DFT results

Compound; Symmetry; System; Functional; Remark; Result
aqueous conversion of [Pb(C2H3O2)(H2O)3]⁺ (roughly square pyramidal, singlet, ligand bound by 2 carboxyl O) to [Pb(C2H3O2)(H2O)2]⁺ (pyramidal, with the ion at the apex, singlet, ligand bound by 2 carboxyl O); -; "balanced by liquid water; ligand, in any protonation state: acetate"; ωB97M-V/SMD//B3LYP-D4 with no outer waters; not checked against measurements; standard free energy change ΔG° at 25 °C 1.4 kJ mol⁻¹
reaction CuO(dmap)* → CuO* + dmap* on Cu(111); -; dmap: 1-dimethylamino-2-propoxide; harmonic transition-state theory on rev-vdW-DF2; this method missed its lab check on barriers; "log10 of the rate constant of the forward reaction in s⁻¹ at 200 °C 3.8; log10 of the rate constant of the forward reaction in s⁻¹ at 300 °C 5.4; log10 of the rate constant of the forward reaction in s⁻¹ at 400 °C 6.6; 300 °C reverse rate constant per site at unit coverages, log10(k/s⁻¹) 10.4"
amorphous ternary oxide containing gallium and zinc in a mole ratio of 2 to 1; -; "Zn atom (neighbours O at 1.93, 1.96, 1.96 and 2.00 Å; H at 1.71 Å; nearest metal Ga at 2.88 Å; 1.71 Å from the defect) at interstitial H (charge 0; as H on metal; nearest metals Zn at 1.7 Å, Ga at 1.9 Å, Ga at 2.6 Å, Zn at 2.8 Å and Ga at 3.4 Å)"; LAK on r²SCAN geometries; "a learned potential made the glass; the structure isn't a minimum in HSE06; this form is never the stable one in HSE06"; "s-channel spin population in the atom's projector augmented-wave sphere -0.011 electrons; p spin population ρ_p inside the atom's PAW sphere -0.002 electrons; on-site d spin population (PAW sphere) 0.100 electrons"
amorphous phase of InGaZnO4 (270 K/ps quench); -; "O atom (neighbours Ga at 1.82 Å (which has 4 O), Ga at 1.88 Å (4 O), In at 2.28 Å (6 O); 2.59 Å from the defect) at an O vacancy (charge 0; the missing O was bonded to 2 In and 1 Ga; nearest metals In at 1.7 Å, In at 2.1 Å, Ga at 2.4 Å, Ga at 3.1 Å and Ga at 3.4 Å)"; LAK on r²SCAN geometries; "such values missed their lab check; a learned potential made the glass; the structure isn't a minimum in HSE06"; "¹⁷O NMR quadrupolar coupling parameter C_Q 5.55 MHz; electric field gradient asymmetry parameter 0.53"
free pair of neutral xenon and osmium atoms; -; lowest electronic state found, relative to the separate atoms; scalar-relativistic ωB97M-V; "not checked against measurements; lacks spin-orbit coupling, which matters here"; E_int at R = 3.25 Å 0.114 eV
amorphous 5:1:3 indium-gallium-zinc oxide; -; "Ga atom (bonded to 4 O; 3.72 Å from the defect) at an O vacancy (charge 0; the missing O was bonded to 2 In, 1 Ga and 1 Zn; nearest metals Ga at 1.7 Å, Zn at 1.7 Å, In at 2.5 Å, In at 3.0 Å and Ga at 3.5 Å)"; DFT-r2SCAN; "such values missed their lab check; a learned potential made the glass"; "⁷¹Ga quadrupolar coupling constant C_Q 10.5 MHz; electric field gradient asymmetry parameter 0.73"
clean NiSi(010) surface (indexed in Pnma with b as the shortest axis); -; "O atom (bonded to C; one of 4 alike) of intact adsorbed Mo(CO)6, coverage 0.89 per nm²"; RPBE ΔSCF on r²SCAN+rVV10 geometries; "not checked against measurements; the thin slab distorts; the surface is metastable, as it has a lower form; at best metastable, as a reacted form is lower; a bond of the surface opens"; O 1s XPS chemical shift (work function of the adsorbate-free surface added) from O bound to C in gas-phase molybdenum hexacarbonyl -2.38 eV
amorphous SiO2 with 4.1 OH per nm²; -; "reaction O-H* + Ru(tmm)(CO)3 → O-Ru(CO)3(tmm·H)* (Ru(tmm)(CO)3 = tricarbonyl(trimethylenemethane)ruthenium) at a full inhibitor layer of butyl(dimethylamino)dimethylsilane (bound by SiMe2(nBu)(NMe2) + H* → SiC6H15* + C2H7N; 2.1 per nm²), less one molecule per cell,, 1.45 nm² cell, gas at 10 Pa"; transition-state theory on r²SCAN+rVV10; "not checked against measurements; from a constrained structure, not a true saddle; one patch of a glass that a learned potential made; the slab has a lower form; with estimated vibrations"; "Arrhenius activation energy at 250 °C, relative to the adsorbed state 1.22 eV; log10 of the prefactor of the reaction from the adsorbed state in s⁻¹ at 250 °C 11.9; log10 of the forward rate constant from the adsorbed state (s⁻¹) at 250 °C 0.2; decadic logarithm of the reverse reaction rate constant, k in s⁻¹, at 250 °C 1.5; log10 of the site-normalized forward reaction rate in s⁻¹ at 250 °C, treating the reaction as irreversible -7.7"
exchange reaction H4SiO4 + [B(OH)4]⁻ ⇌ H2O + [B(H3SiO4)(OH)3]⁻ in aq. solution; -; ligand, in any protonation state: silicate; r²SCAN-D4/SMD//B3LYP-D4 with 12 explicit outer waters; not checked against measurements, and ωB97M-V/SMD's mean absolute error on binding constants is 1.8 log units; log_10 K (25 °C) 0.3
HCl + Ge(OH)3(NHGe(OH)3) → Ge(OH)3(NH2) + GeCl(OH)3 (in water); -; undissociated molecules at 1 mol/L in pure water, no explicit solvent; LC-ωPBE-D3(BJ)/SMD//B3LYP-D4; checked against only a few measurements; ΔG of reaction (25 °C) -44.3 kJ mol⁻¹
NV; P-6m2, no. 187; bound H–vacancy pair, with the vacancy on the N site,, H next to 6 V and 8 N; RPBE on rescaled r²SCAN geometries; not checked against measurements; "interstitial H–vacancy binding energy without zero-point correction (positive = attractive) 0.89 eV; H–vacancy binding energy (relative to interstitial H, positive for attraction, with r2SCAN ZPE correction) 1.02 eV"
amorphous In-Ga-Zn oxide (In:Ga:Zn = 3:1:2); -; "Zn atom (bonded to 4 O; 3.46 Å from the defect) at an O vacancy holding one H (charge +1; as H on metal; the missing O was bonded to 2 In and 2 Zn; nearest metals Zn at 1.9 Å, In at 2.1 Å, In at 2.9 Å, Zn at 3.1 Å and Ga at 3.1 Å)"; DFT-r2SCAN; "such values missed their lab check; a learned potential made the glass"; "⁶⁷Zn quadrupole coupling constant (C_Q) -10.6 MHz; electric field gradient asymmetry parameter 0.54"
amorphous Si3N4 with 4.3 NH2 and 4.3 NH per nm²; -; reaction aniline → NHPh* + H* (by N-H scission, opening one of the surface's Si-N bonds), 1.16 nm² cell, gas at 10 Pa; transition-state theory on HSE06-D3(BJ)//r²SCAN+rVV10; "r2SCAN+rVV10 missed its lab check on sticking probabilities; its edge-sharing tetrahedra may be unusually reactive; one patch of a glass that a learned potential made; the adsorbed and transition states count from slightly different forms of the surface; the slab has a lower form"; "Arrhenius activation energy at 250 °C, relative to the adsorbed state 1.48 eV; log10 of the forward rate constant from the adsorbed state (s⁻¹) at 250 °C -2.4; log10 of the site-normalized forward reaction rate in s⁻¹ at 250 °C, treating the reaction as irreversible -6.7"
Ca-doped polar orthorhombic ZrO2 (Pca2₁) with Ca on 3.12% of cation sites and charge-compensating vacancies on 1.56% of O sites; -; (111) film at -2% biaxial strain, one quasi-random Zr31CaO63 cell; DFT-r2SCAN; not checked against measurements; "a-axis length 5.242 angstrom; b-axis length 5.044 angstrom; c-axis lattice constant 5.087 angstrom"
Ag; Fm-3m; Cd on Ag's site; DFT-r2SCAN; the same calculation in PBEsol missed its lab check; elastic dipole P, with P_ij = P δ_ij (positive for expansion of the host) 1.6 eV
zinc-blende-type GaN alloyed with Ca and Ta at cation fractions of 8.33% and 4.17%, respectively; -; stress-free, one quasi-random Ga42Ca4Ta2N48 cell; DFT-r2SCAN; not checked against measurements; a-axis length 4.576 angstrom
zinc-blende CdS; F-43m, no. 216; Na at the Cd position (Na_Cd); r²SCAN with HSE06 band edges; this method missed its lab check; "highest stable charge q 1 e; lowest stable charge state -1 e"
single Li atom on freestanding 1T-TiS2 monolayer with one S vacancy in the top S layer; -; at the transition state for passing through; r²SCAN+rVV10; -; "z coordinate relative to the sheet's mid-plane -0.42 angstrom; Bader charge of Li 0.83 e; m_Hirshfeld(Li) 0.01 Bohr magnetons; total magnetization 3 Bohr magnetons; minimum Li–S distance 2.15 angstrom; minimum Li–Ti distance 2.48 angstrom"
wurtzite GaN; P6_3mc, no. 186; Co at the Ga position (Co_Ga), charge -1, 3 unpaired electrons; DFT-r2SCAN; -; "on-site force constant of Co along the softest direction 11.8 eV/Å²; on-site force constant of Co along the intermediate principal axis 12.4 eV/Å²; on-site force constant of Co along the stiffest direction 12.4 eV/Å²"
N_S in free-standing monolayer 2H-MoS2 under 2% biaxial tensile strain; -; -; r²SCAN+rVV10; not checked against measurements; E_f (q = 0) relative to N2 gas and α-S 2.02 eV
clean (001) face of TiSi2 in the C54 structure; -; O atom (bonded to 2 H, and to Ti of the surface) of intact adsorbed H2O, coverage 0.64 per nm²; PBEsol ΔSCF on r²SCAN+rVV10 geometries; "not checked against measurements; the thin slab distorts; the surface is metastable, as it has a lower form"; XPS chemical shift of O 1s vs. O bonded to 2 H in H2O(g) (adsorbate-free surface work function added) -1.90 eV
hydroxylated α-Al2O3(0001) (15.3 bridging OH/nm²); -; Mo atom (bonded to 6 F, and to O of the surface) of intact adsorbed MoF6, coverage 0.73 per nm²; r²SCAN+rVV10; a bond of the surface opens; "minimum Mo–F bond length 1.83 angstrom; distance from Mo to its farthest bonded F neighbor 1.93 angstrom; Mo–O bond length to the surface 1.95 angstrom; height h above the top non-H atom of the adsorbate-free slab 2.4 angstrom"
isolated Au adatom on an unsupported GaSe monolayer; -; -; DFT-HSE06; such values missed their lab check; "ε(+/0) − E_v 1.13 eV; donor ionization energy (+/0) 1.72 eV; Fermi-level position of the +1/0 charge-state transition, with the vacuum level as zero -5.18 eV; acceptor ionization energy (0/-) 2.51 eV; E_c − ε(0/-) 0.33 eV; Fermi-level position of the 0/-1 charge-state transition, with the vacuum level as zero -3.80 eV"
Al-terminated Al3Ti(110) slab with In substituted at one Al site 1.1 Å below the surface; -; -; BEEF-vdW on rescaled rev-vdW-DF2 geometries; the same calculation in rev-vdW-DF2 missed its lab check on pure metals; reaction energy of In-for-Al substitution by InH3 gas, with 3/2 H2(g) and solid Al as by-products -1.41 eV